Computed values

[r2SCAN] Sr2Pt4AuGe3 (P-4m2, #115): mass density = 11.3 g/cc
[r2SCAN+rVV10] NaICl4 (C2/c) (remark: elastically unstable): mass density = 2.73 g/cc